{"formula": "CdPO2F", "sg": "P21/m", "xc": "MVS", "remark": "doubtful", "hole effective mass m_h* harmonically averaged over directions [m_e]": 1.527}
{"formula": "bromine", "sg": "C2/m, monoclinic", "xc": "r2SCAN+D3(BJ)", "remark": "doubtful", "hole effective mass m_h* harmonically averaged over directions [m_e]": 0.551}
{"formula": "MoWS3Se", "case": "two-dimensional crystal, uniaxial ΔL/L_0 = +2% along the in-plane direction orthogonal to a shortest lattice vector", "xc": "GGA-PBEsol", "remark": "doubtful", "hole effective mass m_h* harmonically averaged over directions [m_e]": 0.491}
{"formula": "In2YNaBr6", "sg": "R3, rhombohedral", "xc": "HSE06", "remark": "doubtful", "hole effective mass m_h* harmonically averaged over directions [m_e]": 4.809}
{"formula": "PdNiCa2O6", "sg": "R3, rhombohedral", "xc": "GGA-PBEsol", "remark": "doubtful", "hole effective mass m_h* harmonically averaged over directions [m_e]": 4.487}
{"formula": "Sr4SeTe3", "sg": "Cmmm, orthorhombic", "case": "under uniaxial strain of +2.4% in the [100] direction", "xc": "BLYP+D3", "hole effective mass m_h* harmonically averaged over directions [m_e]": 0.393}
{"formula": "Na4CdAs2", "sg": "R-3m", "case": "+1.2% biaxial strain in the (0001) plane", "xc": "r²SCAN", "hole effective mass m_h* harmonically averaged over directions [m_e]": 0.706, "strain energy per atom [meV atom⁻¹]": 1.270, "mean biaxial stress (tension positive) [GPa]": 0.592}
{"formula": "tetragonal calcium titanate perovskite", "case": "uniaxial ε_[110] = +1.5%, ε_⊥ = 0", "xc": "GGA-PBEsol", "remark": "doubtful", "hole effective mass m_h* harmonically averaged over directions [m_e]": 1.988}